Crystal & Symmetry & Case & Theory & Remark & Result \\
\hline
InGaAlAs3 & P3m1 & +3% uniaxial strain along [0001] & r2SCAN & - & strain energy per atom 8.410 meV/atom; axial stress under uniaxial loading (tensile positive) 3.676 GPa \\
HgZn4SeTe4 & I-4 & - & MS0 & doubtful: it includes the strain energy of another functional's geometry & enthalpy of formation -0.44 eV atom⁻¹ \\
Hf3C2N & I4/mmm & - & SevenNet-l3i5 (machine-learned potential) & - & K_0 255 GPa \\
AlAuTi & F-43m & - & MS2 & - & calculated band gap 0.69 eV \\
Ru4Ca2Sr2SiGe3 & I4mm & (001) biaxial strain, ε_∥ = +2.4%, ε_⊥ = 0 & PBEsol & - & lowest zone-centre optic mode frequency (negative when imaginary) 94.78 cm⁻¹ \\
AlCo2Fe2 & R-3m & - & PBEsol+SOC & - & net magnetization 1.55 μB per atom \\
BiAgF4 & I41/amd & (001) biaxial strain, ε = +2.4% & CAM-B3LYP & without LO-TO splitting & top zone-centre optical mode 421 cm⁻¹ \\
CoCrO3 & R-3 & - & SOGGA & - & largest on-site spin moment 2.548 μB \\
In2Zn2YLa & P-3m1 & - & r2SCAN & without LO-TO splitting & top zone-centre optical mode 187 cm⁻¹ \\
TiZrSn2Sb2 & P4mm & - & r2SCAN & - & a-axis length 3.991 angstrom; cell length c 8.648 angstrom; mass density 7.473 g/cm³; mean nearest-neighbour distance 2.929 angstrom \\
TlRbCs2Cl4 & I4/mmm & uniaxially strained by -1% along [001] & HSE06 & - & cell volume per atom 39.6 Å3/atom \\
V2MoIr & Fm-3m & - & PBEsol & - & isotropically averaged Drude plasma energy 4.680 eV; bulk resistivity × MFP, directional mean 7.964 10⁻¹⁶ Ω m²; VRH Poisson's ratio 0.308; longitudinal wave velocity of the polycrystalline aggregate 6.073 km/s; shear sound speed (polycrystalline) 3.198 km/s; Debye temperature derived from elastic moduli 445.4 K \\
TlLiRb2I4 & P2/m & - & AK13 & - & electron effective mass 1.16 mₑ \\
Ag4SrSb2 & R-3m & uniaxially strained by +3% along [11-20] & rVV10 & - & mean density of states in a window of roughly ±0.2 eV centred on E_F 0.142 states/eV per atom; strain energy per atom 1.974 meV/atom; axial stress under uniaxial loading (tensile positive) 1.247 GPa \\
Sn7Se5Te2 & R-3m & at the lattice parameters of Pb7Se5Te2 & PBEsol & - & lowest zone-centre optic mode frequency (negative when imaginary) -55.90 cm⁻¹ \\
AcSeBr & P4/nmm & - & r2SCAN+D3(BJ) & - & mean clamped-ion dielectric constant 4.717; static refractive index n(0) averaged over directions 2.172; birefringence Δn (n_e − n_o) -0.123 \\
Ra2Rb2SO2 & C2/m & - & PBEsol & - & K_0 25 GPa \\
Cs2LiInI4 & P2/m & - & PBEsol & - & Debye temperature derived from elastic moduli 108.0 K \\
Zn2Pt4YCa & P-6m2 & - & BLYP & - & mean density of states in a window of roughly ±0.2 eV centred on E_F 0.394 states/eV per atom \\
Pt3RhCa2 & R-3m & [1-100], [0001] shear strain component = +4.5% & PBEsol & - & lowest zone-centre optic mode frequency (negative when imaginary) 77.73 cm⁻¹ \\
Au2LiCsF8 & Imm2 & - & PBEsol & - & mass density 5.265 g/cm³; mean nearest-neighbour distance 1.972 angstrom; a-axis length 5.362 angstrom; lattice constant b 6.359 angstrom; cell length c 12.69 angstrom; mean distance d_avg of the 12 nearest atoms from the Li site 3.104 angstrom \\
SnSrBr6 & Fm-3m & - & LDA & - & electron effective mass 0.29 mₑ \\
PdTeSe & P21/c & uniaxially strained by +0.8% along [010] & r2SCAN+rVV10 & - & cell volume per atom 22.6 Å3/atom \\
RuSF & P3m1 & - & r2SCAN & - & net magnetization 0.28 μB per atom \\